[B3LYP-D4/C-PCM] first transition state for Zr–O bond cleavage in Zr(OH)3-OZr(OH)3 (ZrO2 cluster model) by HF in water, 6 further explicit waters, etchant at 1 mol/L, a path on which the metal first binds the new group; at this point: Zr-F forms: interatomic distance r(Zr-O) for the bond to the departing group = 1.998 angstrom, magnitude of the imaginary vibrational frequency = 304 1/cm, forming Zr–F bond distance = 2.760 angstrom, bond angle between the attacking and departing groups = 83 degrees
[B3LYP-D4/C-PCM] second transition state in the aqueous cleavage of the Zr-O bond of ZrF3-OSi(OH)3 (a cluster model of a silicate of Zr) by HF2⁻, 3 further explicit waters, etchant at 1 mol/L, a path on which the metal first binds the new group; at this point: Zr-F forms and H transfer: interatomic distance r(Zr-O) for the bond to the departing group = 2.044 angstrom, magnitude of the imaginary vibrational frequency = 91 1/cm, forming Zr–F bond distance = 2.812 angstrom, bond angle between the attacking and departing groups = 76 degrees